| Formula | Space group | System | Functional | Remark | Result |
|---|---|---|---|---|---|
| MgCd2Sn2Te5 | R-3m | - | r2SCAN | - | density 6.347 g/cm³; mean distance to the nearest neighbour 3.074 Å; lattice constant a 4.371 Å; lattice constant c 53.34 Å; mean distance from the Te site to its 6 nearest neighbours 3.088 Å |
| PbTe5Zn4 | I4/mmm, No. 139 | - | r2SCAN | - | density of states within about 0.2 eV of the Fermi level 0.340 states/eV per atom |
| Al4Sb2SeSn | I-42m, No. 121 | - | MACE-MPA-0 (machine-learned potential) | - | energy of formation -0.18 eV per atom |
| MgMn2PbTe4 | R3m, No. 160 | constrained to the MgHgMn2Te4 lattice | r2SCAN | - | net moment 1.25 μB per atom |
| CoGa2O6 | Pnnm | spins ferromagnetic | r2SCAN | - | net moment 0.33 μB per atom |
| FeRu5Si4 | P4/mmm, No. 123 | - | mBEEF | not the ground state; doubtful | density of states within about 0.2 eV of the Fermi level 0.225 states/eV per atom |
| AlNi4Ru3 | Pmmm, No. 47 | -1.5% (001) biaxial strain | r2SCAN | - | lattice constant a 3.583 Å; lattice constant b 3.584 Å; lattice constant c 7.391 Å; density 9.885 g/cm³; mean distance to the nearest neighbour 2.534 Å; shortest distance from Al to its first shell of neighbours 2.534 Å |
| Cs2PbCl5Br | I4mm | - | r2SCAN | doubtful | hole mass (harmonic mean over directions) 1.451 m_e |
| S2Sn3Te4 | P3m1, No. 156 | uniaxial [11-20] strain of +4.5%, laterally clamped | r2SCAN+D3(BJ) | doubtful | energy relative to the unstrained cell 12.73 meV/atom |
| Co2Fe3 | P-3m1, No. 164 | -4.5% (0001) biaxial strain | MEAM (force field) | - | volume 12.2 Å³ per atom |
| Fe3Ni6PdRh2 | Pmm2, No. 25 | - | HSE06 | - | density of states within about 0.4 eV of the Fermi level 0.258 states/eV per atom; spin polarisation near the Fermi level -17.66 %; largest spin moment on one atom 3.599 μB |
| CoIn5Y | P4/mmm, No. 123 | ε_[001] = +2.4%, uniaxial | BLYP | - | volume 24.6 Å³ per atom |
| NiPt2Ta | I4/mmm, No. 139 | - | EAM (force field) | doubtful: it relaxed to a cell whose proportions differ from the given one's by over 8% | volume 14.4 Å³ per atom |
| C5Hf3In2NY | P1, No. 1 | - | PET-OMAD-S (machine-learned potential) | - | shear modulus (Hill average) 92.37 GPa; Young's modulus (Hill average) 233.6 GPa; Poisson's ratio (Hill average) 0.265; longitudinal speed of sound in a polycrystal 5.443 km/s; transverse speed of sound in a polycrystal 3.080 km/s; elastic Debye temperature 431.6 K |
| RbK4CuBi2 | R-3m | - | AK13 | - | mean electron mass 0.40 electron masses |
| AlFeIr6 | P4/mmm, No. 123 | spin-parallel state | SOGGA | doubtful | net moment 0.30 μB per atom |